Simulation summary

LDA predicts that Al3 Ni1 Rh1 in Cmcm, no. 63 has a density of electronic states g(E) within roughly 0.4 eV on either side of the Fermi level of 0.371 states/eV per atom.